compound; system; functional; remark; result
Si(100)-(2×1) with H-Si-Si-H surface dimers; reaction Si-H* + SiMe3Cl → Si-Cl* + SiHMe3 (ligand's swap with surface hydrogen), 1.18 nm² cell; HSE06-D3(BJ)//r2SCAN+rVV10; "not checked against measurements; the saddle covers only part of the step"; "surface reaction barrier from the adsorbed reactant, E_act 1.61 eV; relative energy of the transition state (zero = separated reactants) 1.18 eV; reverse activation barrier measured from the adsorbed final state 1.38 eV; energetic span of the reaction path, desorption included (largest rise from any state to a later one) 1.61 eV"
SiO2(101) (α-cristobalite) with a surface hydroxyl density of 4.9 nm⁻² in the form of single silanols; "etch step (*CH2)2(*O)SiF + CH3F(g) → (*CH2)(*O)SiF2 + *CH2(CH3) (CH3F breaking the Si-C back bond; CH2 in place of two of the site's O neighbours), 1.63 nm² cell"; rev-vdW-DF2//r2SCAN+rVV10; r2SCAN+rVV10 missed its lab check on barriers; "forward activation barrier starting from the adsorbed reactant 3.37 eV; apparent activation barrier relative to the separated reactants 2.98 eV; reverse barrier 1.61 eV"